Computed values

formula; space group; system; lab value; method; theoretical VBM–CBM gap [eV]
SrSbBiO6; P312; -; -; DFT (LDA); 1.7
orthorhombic Cd1 Mg1 O2; Pmmn; -; -; hybrid DFT (HSE06); 2.5
cubic Lu3 Mg1 N1; Pm-3m; -; -; DFT (r2SCAN); 0.0
In6P3AsSb2; P3m1; -1.5% uniaxial strain along [1-100]; -; hybrid DFT (HSE06); 0.0
rhombohedral K1 Pt2 Se3; R-3m; -; -; hybrid DFT (HSE06); 1.7
antiperovskite Sr₃SnO; -; -; -; hybrid DFT (HSE06); 0.2
monoclinic Bi2 Te3; C2/m; -; Bi2 Te3 (rhombohedral): band gap = 0.15 eV (approximate); r²SCAN+rVV10; 0.4
monoclinic Al1 As1 Ga3 P1 Sb2; Pm; -; -; hybrid DFT (HSE06); 0.8
monoclinic Ge1 O2; P2₁/c; -; Ge1 O2 (rutile, P42/mnm): band gap = 4.6 eV; hybrid DFT (HSE06); 5.5
Cs6B2SO5; Pm; -; -; hybrid DFT (HSE06); 2.1
SrLaFe2O6; Fm-3m; -; -; M06-SX; 0.0
tetragonal Ag1 Cu2 Sb1 Se4; I-42m; in the AgCu₂PSe₄ lattice; -; HISS+SOC; 0.8
monoclinic C1 Cl1 O2 Sn1; C2/m; -; -; TPSSh; 3.3
rhombohedral Br6 In1 Rb2 Sc1; R3; in the K₂ScInBr₆ lattice; -; hybrid DFT (HSE06); 3.1
rhombohedral Al2 Mg1 O6 Ti1; R3; -; -; DD-RSH-CAM; 7.3
trigonal Ge7 Si1 Sn4; P3m1; -1% equibiaxial strain in (0001); -; BLYP; 0.0